When tetragonal perovskite BaTiO₃ (under uniaxial strain of -1.2% in the [110] direction) is calculated with DFT (PBEsol), the lowest zone-centre optic mode frequency (negative when imaginary) is -55.20 cm^-1, the direction-averaged optical dielectric constant is 6.136 and the long-wavelength refractive index n∞ averaged over polarisation directions is 2.477. As measured, unstrained BaTiO3 (P4mm) has an electronic permittivity of 5.4 and a refractive index of 2.365 (at 546 nm).